Calculated properties

methylated a-SiO<sub>2</sub> (SiOCH model) with 2.8 Si-CH<sub>3</sub> and 1.4 OH per nm², reaction O-[C5H13O2Si]* + MoO2Cl2 → O-MoO2Cl* + [C5H13O2Si]Cl at a full inhibitor layer of trimethoxy(propyl)silane (bound by Si(nPr)(OMe)3 + H* → SiC5H13O2* + CH4O; 0.7 per nm²), 10 Pa gas pressure, 1.45 nm² cell; transition-state theory on ωB97M-V//r2SCAN+rVV10 (remark: not checked against measurements; one patch of a glass that a learned potential made; the slab may have a lower form; with estimated vibrations); log10 of the first-order rate constant for reaction of the adsorbed species, in s⁻¹, at 400 °C 3.3
bare W(110), reaction Mo(CO)6 → Mo(CO)5* + CO* at a full inhibitor layer of butyltrihydroxysilane (bound by Si(nBu)(OH)3 → SiC4H11O3* + ½ H2; 5.4 per nm²), 1.48 nm² cell, gas at 10 Pa; transition-state theory on rev-vdW-DF2//r2SCAN+rVV10 (remark: not checked against measurements; a structure isn't fully relaxed; from a constrained structure, not a true saddle; the inhibitors move aside, over an unknown barrier; with estimated vibrations); log10 of the first-order rate constant for reaction of the adsorbed species, in s⁻¹, at 250 °C -69.9
amorphous HfO2 with 6.7 OH per nm², reaction O-H* + Hf(NMe2)4 → O-Hf(NMe2)3* + HNMe2 (Hf(NMe2)4 = tetrakis(dimethylamido)hafnium) at a full inhibitor layer of hexanethiol (bound by HexSH + OH* → C6H13S* + H2O; 4.2 per nm²), 1.19 nm² cell, gas at 10 Pa; transition-state theory on optB88-vdW//r2SCAN+rVV10 (remark: not checked against measurements; a higher saddle may lie on the way; from a constrained structure, not a true saddle; one patch of a glass that a learned potential made; the top may be a constrained point on the way into the layer; with estimated vibrations); log10 of the first-order rate constant for reaction of the adsorbed species, in s⁻¹, at 250 °C -22.5
bare Ru(0001), reaction [C5H7O2]* + RuCpEt(CO)2 → [C5H7O2]Ru(C5H5)Et(CO)* + CO (RuCpEt(CO)2 = dicarbonyl(cyclopentadienyl)(ethyl)ruthenium) at a full inhibitor layer of acetylacetone (enol) (bound by Hacac → C5H7O2* + ½ H2; 2.5 per nm²), less one molecule per cell,, 1.57 nm² cell, gas at 10 Pa; transition-state theory on optB88-vdW//r2SCAN+rVV10 (remark: not checked against measurements; from a constrained structure, not a true saddle; with estimated vibrations); log10 of the first-order rate constant for reaction of the adsorbed species, in s⁻¹, at 250 °C -0.2
a-Al<sub>2</sub>O<sub>3</sub> slab with 7.2 surface OH per nm², reaction O-H* + Hf(NMe2)4 → O-Hf(NMe2)3* + HNMe2 (Hf(NMe2)4 = tetrakis(dimethylamido)hafnium) at a full inhibitor layer of aniline (bound by aniline + OH* → C6H6N* + H2O; 4.5 per nm²), 10 Pa gas pressure, 1.11 nm² cell; transition-state theory on rev-vdW-DF2//r2SCAN+rVV10 (remark: not checked against measurements; from a constrained structure, not a true saddle; one patch of a glass that a learned potential made; the slab has a lower form; with estimated vibrations); log10 of the first-order rate constant for reaction of the adsorbed species, in s⁻¹, at 250 °C -90.4
a-Si<sub>3</sub>N<sub>4</sub> with 4.3 NH<sub>2</sub>/nm² and 4.3 NH/nm², reaction Mo(CO)6 → MoC6O6(NH2)* (in which the surface's Si-N bond parts, with what it took from the surface in brackets) at a full inhibitor layer of pivalic acid (bound by tBuCOOH + NH2* → C5H9O2* + NH3; 3.4 per nm²), less one molecule per cell,, 10 Pa gas pressure, 1.16 nm² cell; transition-state theory on optB88-vdW//r2SCAN+rVV10 (remark: not checked against measurements; its edge-sharing tetrahedra may be unusually reactive; one patch of a glass that a learned potential made; the slab has a lower form; with estimated vibrations); log10 of the first-order rate constant for reaction of the adsorbed species, in s⁻¹, at 250 °C -11.0